Calculated properties

amorphous Fe0.69Ni0.17P0.14 was studied in r2SCAN meta-GGA (remark: a learned potential made the glass; some cells are partly ordered), where its harmonic heat capacity (100 K) equals 0.249 J/(g K), its harmonic heat capacity (150 K) equals 0.339 J/(g K), its harmonic heat capacity (200 K) equals 0.387 J/(g K), its harmonic heat capacity (250 K) equals 0.414 J/(g K), its harmonic heat capacity (300 K) equals 0.430 J/(g K) and its harmonic heat capacity (400 K) equals 0.447 J/(g K).
Within r²SCAN+rVV10, amorphous LaAlOx (La:Al = 90:10) (remark: a learned potential made the glass) is found to have a harmonic heat capacity (500 K) of 0.384 J/(g K) and a harmonic heat capacity (600 K) of 0.392 J/(g K).